First-principles data

r²SCAN run on K2MgZn2Se4 in C2/m finished: average distance between K and its 14 nearest neighbours = 3.650 angstrom